Simulation summary

Within DFT-PBEsol, orthorhombic ReNiP (Pnma) (remark: doubtful: it includes the strain energy of another functional's geometry) is found to have an E_f of -0.3 eV per atom. trigonal Ta₂S₃Se (P3m1) was studied in DFT (LDA), where its E_f equals -1.1 eV per atom.